Calculated properties

| Compound | System | Functional | Remark | Activation energy from the adsorbed state [eV] | E_TS relative to separated reactants [eV] | Reverse barrier from the adsorbed products [eV] |
|---|---|---|---|---|---|---|
| hydroxylated α-cristobalite SiO₂(101) with 4.9 single silanols per nm² | reaction O-Ga(NMe2)2* + H → O-Ga(NMe2)(NMeCH2)* + H2 (hydrogen abstraction by a radical; following O-H* + Ga(NMe2)3 → O-Ga(NMe2)2* + HNMe2; the grafted Ga is bonded to one O and one OH of the surface), A = 1.63 nm² per surface cell | ωB97M-V//r2SCAN+rVV10 | not checked against measurements | 0.10 | 0.25 | 0.75 |